Compound & System & Method & Result \\
\hline
reaction of NbF5 with HCOOH to form Nb(HCOO)F4 and HF in the gas phase & - & ωB97X-D3(BJ) & length of the reacting Nb–F bond in the first reactant 1.87 angstrom; Nb–F Mayer bond order in the first reactant (reacting bond) 0.93; Nb Hirshfeld charge (first reactant) 1.16 e; length of the reacting H–O bond in the second reactant 0.97 angstrom; H-O Mayer BO (reacting bond, reactant 2) 0.95 \\
gas-phase silyl group transfer between NbF5 and SiHCl3 producing Nb(SiCl3)F4 and HF & - & ωB97X-D3(BJ) & length of the reacting Nb–F bond in the first reactant 1.87 angstrom; Nb–F Mayer bond order in the first reactant (reacting bond) 0.93; Nb Hirshfeld charge (first reactant) 1.16 e; length of the reacting H–Si bond in the second reactant 1.47 angstrom; H-Si Mayer BO (reacting bond, reactant 2) 0.94 \\
TS for the abstraction NbF5 + CH3 → NbF4 + CH3F in the gas phase & doublet pathway & ωB97X-D3(BJ) & r_Nb–F (breaking bond) 1.98 angstrom; bond order (Mayer) of the Nb–F bond undergoing cleavage 0.59; r_C–F (forming bond) 1.90 angstrom; forming-bond C-F Mayer BO 0.26 \\
gaseous NbF4(OiPr) & - & PBE0-D3(BJ) & central-atom-to-ligand Nb-F distance 1.867 angstrom; central-atom-to-ligand Nb-O distance 1.802 angstrom; IAO partial charge of the central Nb atom 2.09 e; Bader charge of the central Nb atom 3.06 e \\